r2SCAN+rVV10 gives the reaction HF(g) → HF(surface, split or whole) on H-passivated Si(110) slab, one H per top Si atom, with 0.8 HF per square nanometre adsorbed on it (1.25 nm² cell) (remark: this method missed its lab check on metals; a rebuilt layer, which a real surface needn't reach) an average ΔE of reaction over the coverage range from zero to the present coverage of -0.72 eV.
HSE06//r2SCAN+rVV10 gives the reaction OH(surface) + HBr(g) → Br(surface) + H2O(g) on OH-terminated amorphous HfO2 (6.7 nm⁻² initially) after OH-to-Br exchange of 3.3 nm⁻² (1.20 nm² cell) (remark: not checked against measurements; a rebuilt layer, which a real surface needn't reach; one patch of a glass that a learned potential made) an average ΔE of reaction over the coverage range from zero to the present coverage of -0.43 eV and an incremental reaction energy, averaged from 1.7 per nm² up to this coverage of -0.27 eV.
r2SCAN+rVV10 predicts that the reaction 1/2 O2(g) → O(surface) on Al(111) + 7.3 O/nm² (adsorbed on the bare surface) (0.83 nm² cell) (remark: this method missed its lab check) has an average ΔE of reaction over the coverage range from zero to the present coverage of -4.89 eV and an incremental reaction energy, averaged from 4.8 per nm² up to this coverage of -5.01 eV.
HSE06//r2SCAN+rVV10 gives the reaction HF(g) → HF(surface, split or whole) on AlN(10-10), with one F on each top Al and one H on each top N, after adsorbing 6.5 HF per nm² (0.93 nm² cell) (remark: not checked against measurements; a rebuilt layer, which a real surface needn't reach) an average ΔE of reaction over the coverage range from zero to the present coverage of -1.07 eV and an incremental reaction energy, averaged from 4.3 per nm² up to this coverage of -1.33 eV.